DFT results

formula, symmetry, theory, remark, enthalpy of mixing ΔH_mix from the Cmcm end members Hf3AlN and Zr3AlN [meV/atom]
HfZr2AlN, Cmcm, AM05, doubtful: it includes the strain energy of another functional's geometry, 1.332